Computed values

[r2SCAN with HSE06 band edges] InAl7N8 (Cm, monoclinic), Ru-for-In substitution, atomically ordered alloy (remark: less sure for a partly filled d or f shell; the host's gap may be too narrow): (2+/+) level relative to the valence band maximum = 1.08 eV, (2+/+) level's depth below the conduction band minimum = 3.45 eV, (+/0) level relative to the valence band maximum = 2.98 eV, (+/0) level's depth below the conduction band minimum = 1.55 eV, (0/-) level relative to the valence band maximum = 3.53 eV, (0/-) level's depth below the conduction band minimum = 1.00 eV
[r2SCAN+rVV10] otherwise H-passivated 4H-SiC(11-20), reaction C2H5* → H* + C2H4(g) (β-hydride elimination; the group's β H atom goes to the Si atom that bore the alkyl) at two bonded surface atoms (Si-C2H5 and C-H), A = 1.07 nm² per surface cell: ZPE contribution to the activation energy = -0.19 eV, change in zero-point energy on reaction to the separated products = -0.18 eV